An O atom (bonded to 3 In; to 4 In without the defect; 2.66 Å from the defect) at an O vacancy (charge +2; the missing O was bonded to 3 In; nearest metals In at 2.3 Å, In at 2.3 Å, In at 2.6 Å, In at 3.0 Å and In at 3.5 Å) in amorphous In2O3 was studied in r²SCAN (remark: not checked against measurements; a learned potential made the glass; includes a lasting rearrangement of the glass; without the cell's charged background, about 0.2 eV higher per unit of positive charge; with the core hole its sign may differ), where its initial-state oxygen 1s core-electron binding energy minus its mean value in the film without defects equals -0.37 eV and its defect-induced initial-state shift in the O 1s binding energy of the same atom equals 0.26 eV. Within GGA-PBEsol, interstitial N next to a vacancy of Al in Al3Nb (space group I4/mmm) (vacancy on the 4d Al site, D022 structure) (remark: not checked against measurements) is found to have a relative formation energy of N (most stable site = 0) under extreme Al-rich conditions, at which a native defect forms at no energy cost of 2.87 eV, a relative formation energy of N (most stable site = 0) under extreme Nb-rich conditions, at which a native defect forms at no energy cost of 0.68 eV and a defect formation energy relative to the lowest-energy N site, with chemical potentials halfway between their extremes of 1.19 eV. Within r2SCAN ΔSCF on r2SCAN+rVV10 geometries, a C atom (bonded to 3 H and C; one of 6 alike) of intact adsorbed SiH2(NHtBu)2 on bare (010) surface of NiSi (space group Pnma, b < a and b < c) (θ = 0.44 nm⁻²) (remark: not checked against measurements; the thin slab distorts; the surface is metastable, as it has a lower form; the hole is probably overscreened in this small cell) is found to have a core-level C 1s binding-energy shift (relative to C bonded to 3 H and C in gaseous SiH2(NHtBu)2, after adding the adsorbate-free surface's work function) of 0.09 eV and a final-state (screening) part of the C 1s shift (relative to C bonded to 3 H and C in gaseous SiH2(NHtBu)2, after adding the adsorbate-free surface's work function) of -1.05 eV. a single Y adatom on monolayer WS2 was studied in transition-state theory on rev-vdW-DF2 (remark: the same calculation in r2SCAN+rVV10 missed its lab check on barriers; assumes that the spin changes freely along the path; the prefactor is assumed, and may be tenfold off), where its single-path hopping rate in the most favorable direction at 25 °C equals 25000 s⁻¹, its single-path hopping rate in the most favorable direction at 100 °C equals 1.5e+06 s⁻¹, its single-path hopping rate in the most favorable direction at 250 °C equals 1.8e+08 s⁻¹ and its single-path hopping rate in the most favorable direction at 400 °C equals 2.7e+09 s⁻¹. Within r²SCAN, ZnTe (F-43m) with Cu on 3.12% of the Zn sites (5.6×10²⁰ cm⁻³) (periodic array of neutral dopants, at the undoped r2SCAN+rVV10 lattice, no spin-orbit coupling) (remark: not checked against measurements) is found to have a VBM energy of the doped crystal relative to the pristine VBM, after alignment at the host cores of 0.142 eV, an unfolded weight at the valence band edge Ev of 87 %, a proportion of the VBM wavefunction residing on Cu of 11 %, a shift of the conduction band minimum on doping, referenced to the host atomic cores of 0.040 eV, a conduction-band-edge spectral weight after doping of 98 % and a Cu contribution to the conduction band minimum of 0.5 %. gaseous Ba(C11H14F6NO3)2 (C11H14F6NO3 has SMILES CCOCCOCCN=C(C=C([O-])C(F)(F)F)C(F)(F)F) (from the crystal with space group P21, 4 formula units per primitive cell) was studied in rev-vdW-DF2, where its permanent electric dipole moment (μ) equals 11.62 D, its mean r(Ba–O) equals 2.781 Å and its mean r(Ba–N) equals 2.939 Å. adsorbed SiCl2OH on Si-terminated Mo3Si(110) carrying 11.8 pre-adsorbed O per nm² (1.35 nm² of surface per periodic cell) was studied in rev-vdW-DF2 (remark: this method missed its lab check on clean surfaces; the surface itself rearranges; the layer rearranges into a lower form than its reference), where its formation energy ΔEf with respect to gaseous H2O, SiH4, HCl and H2 equals -2.96 eV and its shift in adsorption energy vs. the clean surface (positive if weaker) equals 0.77 eV. Within HSE06-D3(BJ)//r2SCAN+rVV10, the reaction Y* + 3 F* + 2 H2(g) → Y vacancy + YH2F(g) + 2 HF(g) at a top Y atom (originally bonded to 3 O and 3 F) on fluorinated bixbyite Y2O3(111), with 3.1 F per nm² (1.94 nm² cell) (remark: r2SCAN+rVV10 missed its lab check on which materials etch) is found to have an overall energy of reaction per atom etched of 13.10 eV. Within PBEsol on HSE06 geometries, Li substituting for Ga next to interstitial H in alpha-GaN (charge 0, spin 1/2, about Cs symmetry, nucleus: Ga with 4 N at 1.94 to 1.95 Å, 4.76 Å from the atom with the most spin, mean of 2 alike) is found to have an e²qQ/h for ⁶⁹Ga of -2.47 MHz and a site spin magnetisation (Voronoi-cell integration) of 0.002 electrons. Within r²SCAN, LuAlSi (space group Cmcm) (remark: not checked against measurements) is found to have a Lu s-orbital share of the PDOS at EF of 1 %, a Lu-p fraction of the projected DOS at the Fermi energy of 1 %, a Lu d-orbital share of the PDOS at EF of 48 %, an Al s-orbital share of the PDOS at EF of 6 %, an Al-p fraction of the projected DOS at the Fermi energy of 11 % and an Al d-orbital share of the PDOS at EF of 2 %. Within transition-state theory on r2SCAN+rVV10 with PBEsol's prefactor, a single Ni atom adsorbed on Rh(111) at a biaxial strain of −1.5% (remark: not checked against measurements; functionals disagree on its spin; the slab's magnetism may be an artefact) is found to have a single-path hopping rate in the most favorable direction at 25 °C of 1.8e+09 s⁻¹, a single-path hopping rate in the most favorable direction at 100 °C of 7.7e+09 s⁻¹, a single-path hopping rate in the most favorable direction at 250 °C of 4e+10 s⁻¹ and a single-path hopping rate in the most favorable direction at 400 °C of 1e+11 s⁻¹. Within RPBE//rev-vdW-DF2, RuF5* → RuF4* + F* on Ru/Si-terminated CsCl-type RuSi(110) with 6.2 Cl/nm² preadsorbed (0.97 nm² of surface per periodic cell) (remark: the surface itself rearranges; an adsorbed state may be short-lived; the saddle has no imaginary mode on a rigid slab; the search may have missed a lower arrangement of the layer) is found to have an activation energy (Ea) relative to the adsorbed reactant state of 0.01 eV.